formula & space group & case & method & typical nearest-neighbor distance d(Pt–Pt) [Å] & typical separation of Pt from its nearest Ru neighbour [Å] & typical nearest-neighbor distance d(Ru–Ru) [Å] \\
\hline
hexagonal Ru & P63/mmc, no. 194 & randomly distributed substitutional Pt on Ru sites, c = 3.1/100 per lattice site & PBEsol & 3.72 & 2.65 & 2.61 \\